First-principles data

PBE+D4 gives AlGaO3 in Cm a formation energy of -2.35 eV per atom.
PBEsol gives PtOTe in P3m1 a formation energy of -0.29 eV per atom.
MACE-MPA-0 (machine-learned potential) gives LuInScAlO6 in R3 a formation energy of -3.04 eV per atom.
r2SCAN predicts that Pb4HgSnS6 in P-3m1 (remark: doubtful: it includes the strain energy of another functional's geometry) has a formation energy of -0.53 eV per atom.
SevenNet-0 (machine-learned potential) predicts that GaBiO4 in P3121 has a formation energy of -1.05 eV per atom.
PET-OMAD-S (machine-learned potential) gives Zn5Sn in R32 a formation energy of 0.08 eV per atom.
PET-OMat-S (machine-learned potential) predicts that Co3Cu3Sb2 in P4mm has a formation energy of 0.12 eV per atom.
LDA gives Ta3W2Ru5 in P4/mmm a formation energy of -0.07 eV per atom.
LDA predicts that Ni4Mg3Si3 in Pm has a formation energy of -0.35 eV per atom.
PET-OMAD-S (machine-learned potential) predicts that Sn2SiC in P-6m2 (remark: doubtful: it includes the strain energy of another functional's geometry) has a formation energy of 1.87 eV per atom.
r2SCAN+rVV10 gives In2Ga2SeTe3 in Fmm2 (remark: doubtful: it includes the strain energy of another functional's geometry) a formation energy of -0.39 eV per atom.
PBEsol predicts that Ta2V3MoC6 in P3m1 has a formation energy of -0.45 eV per atom.
PBE predicts that Ga2PSb in P-4m2 has a formation energy of -0.22 eV per atom.
SevenNet-0 (machine-learned potential) predicts that CSi4 in Cm has a formation energy of 0.18 eV per atom.
PBE gives Al2AsSb in R3m a formation energy of -0.29 eV per atom.
SevenNet-0 (machine-learned potential) gives Bi2O2Te in I4/mmm a formation energy of -0.95 eV per atom.
SevenNet-0 (machine-learned potential) predicts that Ba4MgCdSn2 in R-3m has a formation energy of -0.49 eV per atom.
PBE predicts that MnMg4S5 in P3m1 has a formation energy of -1.26 eV per atom.
rSCAN gives Ge2SbBiTe5 in P3m1 (remark: doubtful: it includes the strain energy of another functional's geometry) a formation energy of -0.10 eV per atom.
MACE-MPA-0 (machine-learned potential) predicts that AlGa3N3As in Cm has a formation energy of -0.41 eV per atom.
LDA predicts that rock-salt SnSe has a formation energy of -0.39 eV per atom. Experiment gives SnSe (Pnma) a formation enthalpy of -21.5 kcal/mol, or -0.466 eV/atom (298 K).
PBEsol gives Li2VSe2 in P-4m2 (FM ordering) a formation energy of -0.76 eV per atom.
PBE+D3(BJ) gives Mg2SbSe2 in P63/mmc a formation energy of -0.45 eV per atom.
LDA+SOC gives HfSe2 in Pa-3 (remark: doubtful: it includes the strain energy of another functional's geometry) a formation energy of -1.02 eV per atom.